When LuIn3 (Pm-3m) is calculated with PW91 (remark: doubtful), the average electron speed at the Fermi level is 7.673 10⁵ m/s.

We ran DFT (PBE) on CuBiSe2 (P3m1) (remark: doubtful) and found that its average electron speed at the Fermi level is 3.761 10⁵ m/s.

When AuAg2Sb (P3m1) is calculated with RPBE (remark: doubtful), the average electron speed at the Fermi level is 9.462 10⁵ m/s.

We ran DFT (PBEsol) on NbIr (Pmma) (on the lattice of WIr) (remark: doubtful) and found that its average electron speed at the Fermi level is 4.429 10⁵ m/s.

When AgScO2 (P4/mmm) is calculated with r2SCAN meta-GGA, the average electron speed at the Fermi level is 2.127 10⁵ m/s.

When PtAgCuNi (Pmmm) (in the PtAgCuAl lattice) is calculated with DFT (PBEsol), the average electron speed at the Fermi level is 2.744 10⁵ m/s, the spin polarisation in the vicinity of the Fermi level is -22.23 % and the largest local magnetic moment (spin contribution) is 0.149 Bohr magnetons.

We ran SCAN on NbWMo (P3m1) (-3% (0001) biaxial strain) and found that its average electron speed at the Fermi level is 7.731 10⁵ m/s, its strain energy per atom is 27.76 meV/atom and its average in-plane stress (tensile positive) is -9.396 GPa.

We ran DFT (PBEsol) on ordered AuCl0.5Br0.5 (P4/mmm) and found that its average electron speed at the Fermi level is 2.548 10⁵ m/s.

We ran r2SCAN+rVV10 on CuAl2 (copper dialuminide) (I4/mmm) (remark: doubtful) and found that its average electron speed at the Fermi level is 10.52 10⁵ m/s.

When SnCdSe2 (P4/mmm) is calculated with DFT (PBEsol) (remark: doubtful), the average electron speed at the Fermi level is 6.740 10⁵ m/s.

We ran BLYP on hcp La (P63/mmc) (+1.6% biaxial strain in the (0001) plane, other dimensions held) (remark: doubtful) and found that its average electron speed at the Fermi level is 3.028 10⁵ m/s.

We ran DFT-LDA on MgEu (Pm-3m) and found that its average electron speed at the Fermi level is 4.863 10⁵ m/s and its largest local magnetic moment (spin contribution) is 7.199 Bohr magnetons.